| Formula | Space group | Theory | Result |
|---|---|---|---|
| SrGa2Br6 | P42/m | DFT-r2SCAN | net spin moment 0.00 μB/atom |
| Sc₄Pd₃Cu (111) surface | P4/mmm | DFT-r2SCAN | surface energy 1.43 J m-2 |
| Co₃Pd₄ | I4/mmm | DFT-r2SCAN | maximum local magnetic moment 2.26 μ_B; μ_0M_s 0.91 T; magnitude of the spin polarisation P at the Fermi energy 72 %; E(lowest non-FM order) − E(FM) 12 meV per magnetic atom |
| CsYCdSe₃ | Cmcm | r²SCAN+rVV10 | formation energy per atom -1.61 eV/atom |
| KSCN | Pnma | derived from HSE06, and from the study of self-trapping (r²SCAN, with the carrier's self-interaction removed), with any spin-orbit correction | calculated band gap (including any spin-orbit correction) minus the self-trapped hole level depth 3.08 eV |
| NbSiO4 | Pnma | DFT-r2SCAN | formation energy per atom -2.83 eV/atom |
| Cr₂Ta₂O₁₁ | R3̄m | r²SCAN+rVV10 | formation energy per atom -2.38 eV/atom |
| chalcopyrite MgSnAs₂ | - | the study of doping limits (r²SCAN, against HSE06's band edges) | CBM energy minus n-type Fermi-level pinning energy -0.32 eV; p-type doping limit above the VBM 0.36 eV; max(n-type doping limit below CBM, p-type doping limit above VBM) 0.36 eV |